{"formula": "CH4N3Rb", "sg": "Pnma", "xc": "r2SCAN+rVV10 and r2SCAN", "vibrational frequency with the highest IR intensity [1/cm]": 3336, "intensity of the strongest IR band [km/mol]": 1360, "total infrared absorption intensity [km/mol]": 5262, "highest polar longitudinal optical phonon frequency [1/cm]": 3463}